DFT results

With r2SCAN, we obtain for the (10-10) surface of Cu4Zn3Al2 (space group P-3m1) (3.6 Å film) a work function Φ of 4.00 eV. Calculations on a (11-20) film of V2IrC (about 7 Å thick (on the ordered crystal's own axes), with Ru for the outermost Ir) with vdW-DF3-opt2 yield a work function Φ of 4.31 eV. Calculations on the (100) surface of ZrRuAl (space group Cmcm) (8.2 Å film) with r2SCAN yield a work function Φ of 4.32 eV. With vdW-DF3-opt2, we obtain for an atomically thin sheet of monoclinic Hf$_{2}$SeTe$_{3}$ (space group Pm) (3 layers) a work function Φ of 5.01 eV. Calculations on the (110) surface of La2PdAl2 (space group C2/m) (8.4 Å film) with HISS yield a work function Φ of 3.29 eV. Measurements on SrB6 (Pm-3m) find a work function of 2.7 eV. With PBEsol, we obtain for the (110) facet of cubic SrB$_{6}$ (space group Pm-3m) (8.9 Å film) a work function Φ of 4.92 eV. With PBEsol, we obtain for the (100) facet of tetragonal UAsS (space group I4/mmm) (7.6 Å film) a work function Φ of 4.52 eV. Calculations on the (001) facet of orthorhombic Ru$_{2}$CuAl$_{3}$ (space group Pmma) (12.6 Å film) with PBEsol yield a work function Φ of 4.80 eV. Calculations on the (100) facet of orthorhombic V$_{5}$Al (space group Cmmm) (6.4 Å film) with PBEsol yield a work function Φ of 5.01 eV. Calculations on the (100) facet of tetragonal WAgCu (space group I4mm) (10.9 Å film) with HSE06 yield a work function Φ of 4.35 eV. Calculations on the (001) facet of tetragonal ScNbGe (space group I4/mmm) (14.8 Å film) with r2SCAN+SOC yield a work function Φ of 2.88 eV. With optB88-vdW, we obtain for the (100) facet of orthorhombic PdGa$_{3}$ (space group Cmcm) (8.5 Å film) a work function Φ of 4.16 eV.